LuOs2Al2B [P4/mmm] was studied in rev-vdW-DF2+U (remark: without LO-TO splitting), where its highest phonon wavenumber at q = 0 (without LO–TO splitting) equals 660 cm^-1.

AcScTeO6 [P312] (uniaxial ε_[0001] = +2%, ε_⊥ = 0) was studied in r2SCAN meta-GGA, where its lowest ω_opt(Γ) (< 0 if imaginary) equals 101.2 cm^-1.